ferroelectric o-phase (Pca21) Hf0.5Zr0.5O2 (111) layer between two grounded Ru (0001) contacts, 6 cation planes thick, ordered alloy, hcp Ru strained to fit the film, abrupt single-domain model, polarization counted from cubic fluorite, with 1/4 O removed for each outermost cation at its top interface, polarized toward the top interface by RPBE on r²SCAN+rVV10 geometries (remark: not checked against measurements) → out-of-plane E-field in the film (negative if depolarizing) 0.4 MV/cm
ferroelectric o-phase (Pca21) Hf0.5Zr0.5O2 (001) layer between two grounded W (110) contacts, 8 cation planes thick, ordered alloy, bcc W strained to fit the film, abrupt single-domain model, polarization counted from cubic fluorite, with 1/2 O removed and 1/2 F added for each outermost cation at its top interface, polarized away from the top interface by RPBE on r²SCAN+rVV10 geometries (remark: not checked against measurements) → out-of-plane E-field in the film (negative if depolarizing) 2.7 MV/cm